Simulation summary

Formula  System  Theory  Remark  Result
adsorbate-free Si(001)-(2×1)  reaction SiH2Cl2(g) → SiHCl2* + H* (dissociative adsorption) at the two atoms of one dimer (bare Si and bare Si), 2.36 nm² supercell  HSE06-D3(BJ)//r2SCAN+rVV10  r2SCAN+rVV10 missed its lab check on barriers  activation barrier relative to the adsorbed state 0.30 eV; overall reaction barrier, maximum energy rise from any state to a subsequent state 0.30 eV
β-Si<sub>3</sub>N<sub>4</sub>(10-10) with 4.5 × 10¹⁴ NH<sub>2</sub>/cm² and 4.5 × 10¹⁴ NH/cm²  etch step (*N)SiF3 + HF(g) → *NH + SiF4(g) (HF breaking the last Si-N back bond; once the site has reacted with 2 HF; the site also has a dative bond to *NH2), cell area 1.32 nm²  HSE06-D3(BJ)//r2SCAN+rVV10 with a CCSD(T) cluster correction  r2SCAN+rVV10 missed its lab check on barriers  activation barrier relative to the adsorbed reactants 1.27 eV; TS energy relative to isolated reactants 0.51 eV; E(TS) − E(adsorbed products) 1.86 eV
otherwise bare Ge(001)-(2×1)  reaction F* + H* → HF(g) (recombinative desorption) at facing atoms of two dimer rows (Ge-F and Ge-H), 2.56 nm² supercell  r2SCAN+rVV10  this method missed its lab check on barriers  activation energy E<sub>a</sub> 1.79 eV; reverse activation barrier measured from the adsorbed final state 0.79 eV
amorphous SiO<sub>2</sub> with 4.1 × 10¹⁴ OH groups/cm²  reaction O-H* + O-Ti(OEt)3* → (O)2Ti(OEt)2* + EtOH (later ligand exchange; following O-H* + Ti(OEt)4 → O-Ti(OEt)3* + EtOH; the grafted Ti is bonded to one O of the surface), cell area 1.45 nm²  HSE06-D3(BJ)//r2SCAN+rVV10 with a CCSD(T) cluster correction  r2SCAN+rVV10 missed its lab check on barriers; may be largely strain; one patch of a glass that a learned potential made  E<sub>a</sub> 0.78 eV; E(TS) − E(adsorbed products) 0.68 eV; overall energy barrier including desorption (largest rise from any state to a subsequent one) 1.16 eV
otherwise H-covered diamond(001)-2×1  reaction B(CH3)3(g) → B(CH3)2* + CH3* (dissociative adsorption) at the two atoms of one dimer (bare C and bare C), 1.01 nm² cell  ωB97M-V//r2SCAN+rVV10 with a CCSD(T) cluster correction  r2SCAN+rVV10 missed its lab check on barriers  activation barrier relative to the adsorbed state 0.78 eV; E<sub>TS</sub> relative to separated reactants 0.33 eV; reverse barrier 2.79 eV; overall reaction barrier, maximum energy rise from any state to a subsequent state 0.78 eV
hydroxylated α-Al<sub>2</sub>O<sub>3</sub> (0001) with terminal and bridging OH densities of 5.1 and 5.1 nm⁻² respectively  reaction O-H* + SiH(NMe2)3 → O-SiH(NMe2)2* + HNMe2 (first ligand exchange), 1.37 nm² supercell  HSE06-D3(BJ)//r2SCAN+rVV10  r2SCAN+rVV10 missed its lab check on barriers; a lower path may exist  activation barrier relative to the adsorbed state 1.03 eV; E<sub>TS</sub> relative to separated reactants -0.06 eV; reverse activation barrier measured from the adsorbed final state 1.57 eV; overall energy barrier including desorption (largest rise from any state to a later one) 1.03 eV
hydroxylated wurtzite ZnO(0001) surface with a bridging OH density of 5.6 nm⁻²  reaction OH* + N2H4 → NHNH2* + H2O (surface group's replacement), 1.08 nm² supercell  HSE06-D3(BJ)//r2SCAN+rVV10  not checked against measurements; a more strongly bound state lies off this path; the polar slab has an unscreened field; the product isn't quite the equation's  activation barrier relative to the adsorbed state 0.16 eV; overall energy barrier including desorption (largest rise from any state to a later one) 1.19 eV
2×1-reconstructed Si(001) with rebonded SB steps and no spectator adsorbates  reaction Cl* + H* → HCl(g) (recombinative desorption) at the two atoms of the upper terrace's last dimer (Ge-Cl and Ge-H), 4.73 nm² supercell  RPBE//r2SCAN+rVV10  r2SCAN+rVV10 missed its lab check on barriers; a structure isn't fully relaxed; the saddle may be that of another motion; the steps were kept buckled, though a level form with spins is lower in some methods  activation energy E<sub>a</sub> 1.50 eV; reverse activation barrier measured from the adsorbed final state 0.08 eV; overall energy barrier including desorption (largest rise from any state to a later one) 1.50 eV
hydroxylated m-HfO<sub>2</sub>(001) (7.6 bridging OH nm⁻²)  etch step *Hf + *OH + HF(g) + NH3(g) → *Hf-F + H2O(g) + NH3(g) (HF turning OH into H2O, with NH3 as the proton's relay), 1.06 nm² supercell  HSE06-D3(BJ)//r2SCAN+rVV10  not checked against measurements; a barrierless path may exist; a higher saddle may lie on the way; the saddle covers only a later part of the step  transition-state energy relative to the initial state of the path 0.32 eV; transition state energy with respect to the separated reactants -1.51 eV
Rh(111) with 1.0 F per nm² on its terrace  etch step *RhF3 + *F → RhF4(g) (the Rh is an adatom, and takes F from the terrace), 0.99 nm² cell  r2SCAN+rVV10  not checked against measurements; a higher saddle may lie on the way; r2SCAN+rVV10's magnetism here may be an artefact; the initial surface has a lower form  energy barrier 0.28 eV
(110) surface of zinc-blende ZnS with a H<sub>2</sub>S coverage of one per top Zn, one third of it dissociated into SH and H  etch step *Zn + *SH + HI(g) → *Zn-I + H2S(g) (HI turning SH into H2S), 1.22 nm² supercell  rev-vdW-DF2//r2SCAN+rVV10  not checked against measurements; a higher saddle may lie on the way; no saddle was found  transition-state energy relative to the initial state of the path 0.36 eV